Computed values

[r2SCAN+rVV10] (001)-oriented polar orthorhombic HfO2 film (space group Pca2_1) between two short-circuited NiSi2(110) electrodes, 8 cation planes thick, fluorite-type NiSi2 strained to fit the film, abrupt single-domain model, polarization counted from cubic fluorite, polarized from bottom to top, with one O moved from the film's outermost layer into the electrode at the bottom interface, one per 79 Å², neutral cell, planes counted from the interface that the polarization points away from (remark: not checked against measurements): change in band position relative to the Fermi level in cation plane 7 on introducing the defect = 0.01 eV, change in band position relative to the Fermi level in cation plane 8 on introducing the defect = -0.01 eV
[r2SCAN+rVV10] a shorted capacitor of polar (Pca21) Hf0.5Zr0.5O2 (001) between Mo(110) electrodes, 8 cation planes thick, ordered alloy, bcc Mo strained to fit the film, abrupt single-domain model, polarization counted from cubic fluorite, polarized from bottom to top, with one added H atom between cation planes 1 and 2 from the bottom, one per 79 Å², neutral cell, planes counted from the interface that the polarization points away from (remark: not checked against measurements): change in band position relative to the Fermi level in cation plane 7 on introducing the defect = -0.05 eV, change in band position relative to the Fermi level in cation plane 8 on introducing the defect = 0.00 eV
[r2SCAN+rVV10] short-circuited Al(111)/wurtzite Al0.67Sc0.33N(0001)/Al(111) capacitor, 8 cation planes thick, ordered alloy with zigzag chains of the rarer cation, fcc Al strained to fit the film, abrupt single-domain model, polarized from bottom to top, with one N vacancy in the outermost layer at the top interface, one per 55 Å², neutral cell, planes counted from the interface that the polarization points away from (remark: not checked against measurements; an electrode reconstructed): change in band position relative to the Fermi level in cation plane 7 on introducing the defect = -0.20 eV, change in band position relative to the Fermi level in cation plane 8 on introducing the defect = -0.13 eV